Simulation summary

monoclinic Be₂VBO₆ (C2) was studied in r²SCAN, where its density equals 3.32 g/cm³, its energy above competing phases equals 163 meV/atom and its cohesive energy equals 6.09 eV/atom.
rhombohedral Sc₂NbMo₂C₄H (R3m) was studied in GGA-PBEsol, where its density equals 6.58 g/cm³, its energy above competing phases equals 33 meV/atom and its states at Fermi level equals 0.31 per eV per atom.
Experimentally, Xe (fcc, Fm-3m) has a density of 3.78 g/cm³ and a cohesive energy of 3.83 kcal/mol. Within r2SCAN+rVV10, hcp Xe is found to have a density of 3.79 g/cm³, an energy above competing phases of -169 meV/atom and a cohesive energy of 0.17 eV/atom.
Within r²SCAN, Hf4Te3Se5 (Pm) is found to have a density of 7.08 g/cm³ and an energy above competing phases of 10 meV/atom.
Within r2SCAN+rVV10, triclinic Ag₃CuSi₂Te₆ (P1) is found to have a density of 5.83 g/cm³, an energy above competing phases of 24 meV/atom and a cohesive energy of 3.24 eV/atom.
ilmenite-type CoMnO₃ was studied in r2SCAN+U, where its density equals 5.55 g/cm³ and its energy above competing phases equals -7 meV/atom.
Within r²SCAN, triclinic Pb₅Bi₄SnGeTe₁₃ (P1) is found to have a density of 7.22 g/cm³, an energy above competing phases of 40 meV/atom and a cohesive energy of 2.81 eV/atom.
Within r²SCAN, PbLaBi3Nb2O11Te (P21/m) is found to have a density of 8.01 g/cm³, an energy above competing phases of 13 meV/atom, a cohesive energy of 5.35 eV/atom and a states at Fermi level of 0.07 per eV per atom.
Within r²SCAN, hexagonal CaTaN₂ (P6₃/mmc) is found to have a density of 8.62 g/cm³, an energy above competing phases of 79 meV/atom and a states at Fermi level of 0.28 per eV per atom.
Within r²SCAN, trigonal AlZr₆N₈ (P3m1) is found to have a density of 6.28 g/cm³, an energy above competing phases of 125 meV/atom, a cohesive energy of 6.79 eV/atom and a states at Fermi level of 0.22 per eV per atom.
tetragonal BaLaNbVO₆ (P-42₁m) was studied in r²SCAN, where its density equals 6.60 g/cm³, its cohesive energy equals 6.57 eV/atom and its states at Fermi level equals 0.20 per eV per atom.
RbBa3O2 (Cmcm) was studied in r²SCAN, where its density equals 2.73 g/cm³, its energy above competing phases equals 41 meV/atom, its cohesive energy equals 3.90 eV/atom and its states at Fermi level equals 0.34 per eV per atom.
tetragonal DyFeSi₃ (I4mm) was studied in r²SCAN, where its density equals 6.46 g/cm³, its energy above competing phases equals 47 meV/atom and its states at Fermi level equals 0.37 per eV per atom.
Within r²SCAN, tetragonal Au₄Be₃ (P4/mmm) is found to have a density of 14.37 g/cm³, an energy above competing phases of 28 meV/atom, a cohesive energy of 3.68 eV/atom and a states at Fermi level of 0.22 per eV per atom.
Within r²SCAN, tetragonal LaMg₉Pd₂ (I4₁/amd) is found to have a density of 3.67 g/cm³, an energy above competing phases of 27 meV/atom, a cohesive energy of 2.61 eV/atom and a states at Fermi level of 0.61 per eV per atom.
Within r2SCAN+rVV10, cubic PtInSb (F-43m) is found to have a density of 10.69 g/cm³, an energy above competing phases of 114 meV/atom, a cohesive energy of 4.30 eV/atom and a states at Fermi level of 0.293 per eV per atom.